Relaxed structures from a DFT study of cleavage through a sheet of Sn on Si sites in the (111) plane of CoSi2 (Fm-3m); fluorite-type structure, 2.05 Sn per nm² or 1 per 4 primitive cells of the plane, neutral cell, cut between atomic planes 1.53 Å apart, with Si outermost on both sides

They can include metastable forms, forms that only their symmetry keeps from distorting, and reference structures, such as a clean host or a free molecule. Many lattices were held, and may come from another functional. Learned potentials proposed many of the starting structures, and made any amorphous part.

A slab (16 Co, 31 Si and 1 Sn atoms), relaxed in r2SCAN with the first 16 atoms held:
48
Lattice="7.5133 0 0 3.7567 6.5068 0 0 0 23.2" pbc="T T F"
Co 3.757 2.168 10.084
Co 7.514 2.168 10.084
Co 5.635 5.421 10.084
Co 9.392 5.421 10.084
Si 1.879 3.252 10.851
Si 5.635 3.252 10.851
Si 3.757 6.506 10.851
Si 7.514 6.506 10.851
Si 3.757 2.168 12.385
Si 7.514 2.168 12.385
Si 5.635 5.421 12.385
Si 9.392 5.421 12.385
Co 1.879 3.252 13.151
Co 5.635 3.252 13.151
Co 3.757 6.506 13.151
Co 7.514 6.506 13.151
Si 3.757 0.001 6.389
Si 1.88 3.251 6.389
Si 5.634 3.251 6.389
Si 3.757 6.506 6.394
Co 1.879 1.083 7.036
Co 5.636 1.083 7.036
Co 3.757 4.337 7.036
Co 7.514 4.337 7.027
Si 3.757 2.168 7.785
Si 7.514 2.168 7.786
Si 5.636 5.421 7.786
Si 9.392 5.421 7.786
Si 1.88 1.084 9.33
Si 5.634 1.084 9.33
Si 3.757 4.335 9.33
Si 7.514 4.337 9.323
Si 1.877 1.083 13.919
Si 5.637 1.083 13.919
Si 3.757 4.338 13.919
Si 7.514 4.337 13.905
Si 3.757 6.506 15.449
Si 3.757 0.01 15.45
Si 1.888 3.247 15.45
Si 5.626 3.247 15.45
Co 1.848 1.066 16.219
Co 5.666 1.066 16.219
Co 7.514 4.337 16.18
Co 3.757 4.372 16.219
Si 7.514 2.202 16.823
Si 5.665 5.404 16.823
Si 9.362 5.404 16.823
Sn 3.757 2.168 17.492

A periodic cell of the crystal with a sheet of the guest (Co16SnSi31), relaxed in r2SCAN with its height free:
{"group": "R3m", "cell": {"a": 7.513, "c": 37.11}, "sites": [["Co", "3a", 0, 0, 0.0413], ["Co", "3a", 0, 0, 0.2881], ["Co", "3a", 0, 0, 0.5417], ["Co", "3a", 0, 0, 0.793], ["Co", "9b", 0.0002, 0.5001, 0.7921], ["Co", "9b", 0.0006, 0.5003, 0.5413], ["Co", "9b", 0.1673, 0.3346, 0.6246], ["Co", "9b", 0.174, 0.348, 0.3763], ["Si", "3a", 0, 0, 0.1046], ["Si", "3a", 0, 0, 0.2276], ["Si", "3a", 0, 0, 0.4794], ["Si", "3a", 0, 0, 0.6035], ["Si", "3a", 0, 0, 0.7314], ["Si", "3a", 0, 0, 0.8546], ["Si", "3a", 0, 0, 0.979], ["Si", "9b", 0.0015, 0.5008, 0.6034], ["Si", "9b", 0.0082, 0.5041, 0.7305], ["Si", "9b", 0.1668, 0.3336, 0.8127], ["Si", "9b", 0.1669, 0.3338, 0.5623], ["Si", "9b", 0.1669, 0.3339, 0.1875], ["Si", "9b", 0.167, 0.3341, 0.6871], ["Si", "9b", 0.1671, 0.3342, 0.4383], ["Si", "9b", 0.1711, 0.3422, 0.3112], ["Sn", "3a", 0, 0, 0.3536]]}
